Simulation summary

## MoTaS4 [P3m1]
r²SCAN+rVV10 results
volume per atom: 18.8 A^3/atom

## Bi2TeBr [R-3m]
optB86b-vdW results
volume per atom: 35.1 A^3/atom

## AgLiO2 [Pnma]
r²SCAN+rVV10 results
volume per atom: 12.5 A^3/atom

## Tl2PbInCl5 [C2]
optB86b-vdW results
volume per atom: 29.5 A^3/atom